Simulation summary

P4mm PbTiO3(001) ferroelectric capacitor with RuO2-terminated SrRuO3(001) top and bottom electrodes in short circuit, 17 cation planes thick, ending in PbO, cubic perovskite SrRuO3 strained to fit the film, abrupt single-domain model, with Ba in place of all the outermost cations at its top interface, polarized away from the top interface | spin-polarized r2SCAN+rVV10 on geometries relaxed without spin (remark: the same calculation in HSE06 missed its lab check; sensitive to spin; a band edge is near the Fermi level in r2SCAN+rVV10, so carriers may spill into the film) | electron barrier (interface that the polarization points away from): 1.47 eV | electron barrier (interface that the polarization points toward): 0.14 eV | hole barrier (interface that the polarization points away from): 0.49 eV | hole barrier (interface that the polarization points toward): 1.82 eV
w-Al0.67Sc0.33N(0001) capacitor (V(001) electrodes, shorted, V = 0), 8 cation planes thick, ordered alloy with zigzag chains of the rarer cation, bcc V strained to fit the film, single domain | r2SCAN+rVV10 (remark: the same calculation in HSE06 missed its lab check; the electrode is strained by up to 5.4%; an interface reacted; a band edge is near the Fermi level in r2SCAN+rVV10, so carriers may spill into the film) | electron barrier (interface that the polarization points away from): 1.03 eV | electron barrier (interface that the polarization points toward): 0.22 eV | hole barrier (interface that the polarization points away from): 2.08 eV | hole barrier (interface that the polarization points toward): 2.90 eV
w-AlN(0001) capacitor (Al(111) electrodes, shorted, V = 0), 8 cation planes thick, fcc Al strained to fit the film, abrupt single-domain model | TASK on r2SCAN+rVV10 geometries (remark: the same calculation in HSE06 missed its lab check; an electrode reconstructed) | electron barrier (interface that the polarization points away from): 2.99 eV | electron barrier (interface that the polarization points toward): 3.14 eV | hole barrier (interface that the polarization points away from): 3.03 eV | hole barrier (interface that the polarization points toward): 2.88 eV
a shorted capacitor of tetragonal (P4mm) PbZr0.5Ti0.5O3 (001) between Pt(001) electrodes, 17 cation planes thick, ending in (Zr,Ti)O2, ordered alloy, fcc Pt strained to fit the film, abrupt single-domain model | TASK on r2SCAN+rVV10 geometries (remark: the same calculation in HSE06 missed its lab check) | electron barrier (interface that the polarization points away from): 1.79 eV | electron barrier (interface that the polarization points toward): 1.28 eV | hole barrier (interface that the polarization points away from): 1.62 eV | hole barrier (interface that the polarization points toward): 2.13 eV
shorted metal/GaN/metal structure ((0001)-oriented wurtzite film, Zr(0001) electrodes), 8 cation planes thick, hcp Zr strained to fit the film, single domain | RPBE on r2SCAN+rVV10 geometries (remark: the same calculation in HSE06 missed its lab check; an electrode reconstructed; an interface reacted; in GaN, electron barriers came out too high and hole barriers too low) | electron barrier (interface that the polarization points away from): 0.36 eV | electron barrier (interface that the polarization points toward): 1.57 eV | hole barrier (interface that the polarization points away from): 1.62 eV | hole barrier (interface that the polarization points toward): 0.42 eV
Ir(001)/P4mm-BaTiO3(001)/Ir(001) junction in short circuit, 16 cation planes thick, ending in TiO2 below and BaO above, fcc Ir strained to fit the film, abrupt single-domain model, polarized away from the top interface | PBEsol with a finer k-mesh on r2SCAN+rVV10 geometries (remark: the same calculation in HSE06 missed its lab check; carriers spilled into the film in r2SCAN+rVV10, so barriers and fields reflect a pinned band edge, not the interface) | electron barrier (interface that the polarization points away from): -0.03 eV | electron barrier (interface that the polarization points toward): -0.20 eV | hole barrier (interface that the polarization points away from): 1.84 eV | hole barrier (interface that the polarization points toward): 2.02 eV
wurtzite-phase GaN (0001) layer between two grounded B-terminated TiB2 (0001) contacts, 8 cation planes thick, AlB2-type TiB2 strained to fit the film, abrupt single-domain model | PBEsol with a finer k-mesh on r2SCAN+rVV10 geometries (remark: the same calculation in HSE06 missed its lab check; the electrode is strained by up to 5.2%; carriers spilled into the film in r2SCAN+rVV10, so barriers and fields reflect a pinned band edge, not the interface; in GaN, electron barriers came out too high and hole barriers too low) | electron barrier (interface that the polarization points away from): -0.23 eV | electron barrier (interface that the polarization points toward): 1.14 eV | hole barrier (interface that the polarization points away from): 2.11 eV | hole barrier (interface that the polarization points toward): 0.73 eV
Pt(001)/P4mm-PbTiO3(001)/Pt(001) junction in short circuit, 25 cation planes thick, ending in TiO2, fcc Pt strained to fit the film, abrupt single-domain model | LDA on r2SCAN+rVV10 geometries (remark: the same calculation in HSE06 missed its lab check; a band edge may be pinned at the Fermi level) | electron barrier (interface that the polarization points away from): 0.66 eV | electron barrier (interface that the polarization points toward): 0.22 eV | hole barrier (interface that the polarization points away from): 0.98 eV | hole barrier (interface that the polarization points toward): 1.42 eV
polar o-phase (Pca21) ZrO2 (001) layer between two grounded Co-terminated CoSi2 (001) contacts, 8 cation planes thick, fluorite-type CoSi2 strained to fit the film, abrupt single-domain model, polarization counted from cubic fluorite | LDA on r2SCAN+rVV10 geometries (remark: the same calculation in HSE06 missed its lab check) | electron barrier (interface that the polarization points away from): 1.23 eV | electron barrier (interface that the polarization points toward): 2.23 eV | hole barrier (interface that the polarization points away from): 2.59 eV | hole barrier (interface that the polarization points toward): 1.59 eV
a shorted capacitor of polar (Pca21) Hf0.5Zr0.5O2 (001) between TiN(110) electrodes, 8 cation planes thick, ordered alloy, rock-salt TiN strained to fit the film, abrupt single-domain model, polarization counted from cubic fluorite | PBEsol on r2SCAN+rVV10 geometries (remark: the same calculation in HSE06 missed its lab check) | electron barrier (interface that the polarization points away from): 1.66 eV | electron barrier (interface that the polarization points toward): 0.62 eV | hole barrier (interface that the polarization points away from): 2.34 eV | hole barrier (interface that the polarization points toward): 3.39 eV
shorted metal-ferroelectric-metal structure of Pca2_1 Hf0.5Zr0.5O2(001) with Mo(110) as top and bottom electrodes, 8 cation planes thick, ordered alloy, bcc Mo strained to fit the film, abrupt single-domain model, polarization counted from cubic fluorite, with Al in place of all the outermost cations and 1/2 O removed for each outermost cation at its top interface, polarized away from the top interface | PBEsol with a finer k-mesh on r2SCAN+rVV10 geometries (remark: the same calculation in HSE06 missed its lab check) | electron barrier (interface that the polarization points away from): 2.40 eV | electron barrier (interface that the polarization points toward): 1.23 eV | hole barrier (interface that the polarization points away from): 1.64 eV | hole barrier (interface that the polarization points toward): 2.81 eV
wurtzite-phase AlN (0001) layer between two grounded W-terminated WN (0001) contacts, 8 cation planes thick, NiAs-type WN strained to fit the film, abrupt single-domain model | LDA on r2SCAN+rVV10 geometries (remark: the same calculation in HSE06 missed its lab check) | electron barrier (interface that the polarization points away from): 1.96 eV | electron barrier (interface that the polarization points toward): 2.67 eV | hole barrier (interface that the polarization points away from): 2.38 eV | hole barrier (interface that the polarization points toward): 1.67 eV
shorted metal-ferroelectric-metal structure of Pca2_1 Hf0.5Zr0.5O2(111) with Ru(0001) as top and bottom electrodes, 6 cation planes thick, ordered alloy, hcp Ru strained to fit the film, abrupt single-domain model, polarization counted from cubic fluorite, with Y in place of all the outermost cations and 1/2 O removed for each outermost cation at its top interface, polarized away from the top interface | RPBE on r2SCAN+rVV10 geometries (remark: the same calculation in HSE06 missed its lab check) | electron barrier (interface that the polarization points away from): 2.30 eV | electron barrier (interface that the polarization points toward): 1.78 eV | hole barrier (interface that the polarization points away from): 1.82 eV | hole barrier (interface that the polarization points toward): 2.34 eV
short-circuited CoAl/BaTiO3/CoAl (001) heterostructure with Co-terminated CoAl and with BaTiO3 in the tetragonal P4mm phase, 16 cation planes thick, ending in TiO2 below and BaO above, CsCl-type CoAl strained to fit the film, abrupt single-domain model, polarized toward the top interface | HSE06 band edges on the r2SCAN+rVV10 line-up (remark: this method missed its lab check; carriers spilled into the film in r2SCAN+rVV10, so barriers and fields reflect a pinned band edge, not the interface) | electron barrier (interface that the polarization points away from): 0.87 eV | electron barrier (interface that the polarization points toward): 0.18 eV | hole barrier (interface that the polarization points away from): 2.45 eV | hole barrier (interface that the polarization points toward): 3.13 eV
a shorted capacitor of wurtzite Al0.67Sc0.33N (0001) between Mo(110) electrodes, 8 cation planes thick, ordered alloy with zigzag chains of the rarer cation, bcc Mo strained to fit the film, abrupt single-domain model, with 1 N added for each outermost cation at its top interface, polarized away from the top interface | PBEsol on r2SCAN+rVV10 geometries (remark: the same calculation in HSE06 missed its lab check; an electrode reconstructed) | electron barrier (interface that the polarization points away from): 1.80 eV | electron barrier (interface that the polarization points toward): 1.05 eV | hole barrier (interface that the polarization points away from): 0.87 eV | hole barrier (interface that the polarization points toward): 1.62 eV
a shorted capacitor of wurtzite Al0.75Sc0.25N (0001) between N-ended TaN(111) electrodes, 8 cation planes thick, ordered alloy with zigzag chains of the rarer cation, rock-salt TaN strained to fit the film, abrupt single-domain model | LDA on r2SCAN+rVV10 geometries (remark: the same calculation in HSE06 missed its lab check; an electrode reconstructed) | electron barrier (interface that the polarization points away from): 1.54 eV | electron barrier (interface that the polarization points toward): 1.92 eV | hole barrier (interface that the polarization points away from): 2.12 eV | hole barrier (interface that the polarization points toward): 1.74 eV
short-circuited NiSi2(111)/wz-GaN(0001)/NiSi2(111) heterostructure with each electrode terminated by its Si plane, 8 cation planes thick, fluorite-type NiSi2 strained to fit the film, abrupt single-domain model | LDA on r2SCAN+rVV10 geometries (remark: the same calculation in HSE06 missed its lab check; carriers spilled into the film in r2SCAN+rVV10, so barriers and fields reflect a pinned band edge, not the interface; in GaN, electron barriers came out too high and hole barriers too low) | electron barrier (interface that the polarization points away from): -0.29 eV | electron barrier (interface that the polarization points toward): 0.68 eV | hole barrier (interface that the polarization points away from): 2.25 eV | hole barrier (interface that the polarization points toward): 1.27 eV
Al(001)/P4mm-BaTiO3(001)/Al(001) junction in short circuit, 17 cation planes thick, ending in BaO, fcc Al strained to fit the film, abrupt single-domain model | spin-polarized r2SCAN+rVV10 on geometries relaxed without spin (remark: the same calculation in HSE06 missed its lab check; an electrode reconstructed; sensitive to spin; carriers spilled into the film in r2SCAN+rVV10, so barriers and fields reflect a pinned band edge, not the interface; rough, as the potential in the film isn't linear) | electron barrier (interface that the polarization points away from): -0.40 eV | electron barrier (interface that the polarization points toward): -0.34 eV | hole barrier (interface that the polarization points away from): 2.58 eV | hole barrier (interface that the polarization points toward): 2.52 eV
w-GaN(0001) capacitor (Rh(111) electrodes, shorted, V = 0), 8 cation planes thick, fcc Rh strained to fit the film, abrupt single-domain model | RPBE on r2SCAN+rVV10 geometries (remark: the same calculation in HSE06 missed its lab check; in GaN, electron barriers came out too high and hole barriers too low) | electron barrier (interface that the polarization points away from): 1.04 eV | electron barrier (interface that the polarization points toward): 1.21 eV | hole barrier (interface that the polarization points away from): 0.97 eV | hole barrier (interface that the polarization points toward): 0.80 eV
shorted capacitor of wurtzite Al0.67Sc0.33N (0001) on Pt(111) and under Al(111), 8 cation planes thick, ordered alloy with zigzag chains of the rarer cation, fcc Pt and fcc Al strained to fit the film, abrupt single-domain model, polarized toward the top interface | RPBE on r2SCAN+rVV10 geometries (remark: the same calculation in HSE06 missed its lab check) | electron barrier (interface that the polarization points away from): 1.53 eV | electron barrier (interface that the polarization points toward): 0.87 eV | hole barrier (interface that the polarization points away from): 1.24 eV | hole barrier (interface that the polarization points toward): 1.89 eV
shorted metal/Al0.75Sc0.25N/metal structure ((0001)-oriented wurtzite film, Co(0001) electrodes), 8 cation planes thick, ordered alloy with zigzag chains of the rarer cation, hcp Co strained to fit the film, abrupt single-domain model | LDA on r2SCAN+rVV10 geometries (remark: the same calculation in HSE06 missed its lab check; an electrode reconstructed) | electron barrier (interface that the polarization points away from): 1.65 eV | electron barrier (interface that the polarization points toward): 1.90 eV | hole barrier (interface that the polarization points away from): 1.90 eV | hole barrier (interface that the polarization points toward): 1.65 eV
shorted metal-ferroelectric-metal structure of Pca2_1 Hf0.5Zr0.5O2(111) with Co(0001) as top and bottom electrodes, 6 cation planes thick, ordered alloy, hcp Co strained to fit the film, abrupt single-domain model, polarization counted from cubic fluorite | HSE06 band edges on the r2SCAN+rVV10 line-up (remark: this method missed its lab check) | electron barrier (interface that the polarization points away from): 1.97 eV | electron barrier (interface that the polarization points toward): 1.96 eV | hole barrier (interface that the polarization points away from): 3.78 eV | hole barrier (interface that the polarization points toward): 3.79 eV
shorted metal-ferroelectric-metal structure of Pca2_1 ZrO2(001) with Nb(110) as top and bottom electrodes, 8 cation planes thick, bcc Nb strained to fit the film, abrupt single-domain model, polarization counted from cubic fluorite | RPBE on r2SCAN+rVV10 geometries (remark: the same calculation in HSE06 missed its lab check) | electron barrier (interface that the polarization points away from): 0.84 eV | electron barrier (interface that the polarization points toward): 0.59 eV | hole barrier (interface that the polarization points away from): 3.12 eV | hole barrier (interface that the polarization points toward): 3.37 eV
Ag(001)/P4mm-BaTiO3(001)/Ag(001) junction in short circuit, 17 cation planes thick, ending in TiO2, fcc Ag strained to fit the film, abrupt single-domain model | PBEsol on r2SCAN+rVV10 geometries (remark: the same calculation in HSE06 missed its lab check; sensitive to the k-mesh; sensitive to spin; carriers spilled into the film in r2SCAN+rVV10, so barriers and fields reflect a pinned band edge, not the interface) | electron barrier (interface that the polarization points away from): -0.21 eV | electron barrier (interface that the polarization points toward): -0.28 eV | hole barrier (interface that the polarization points away from): 2.00 eV | hole barrier (interface that the polarization points toward): 2.07 eV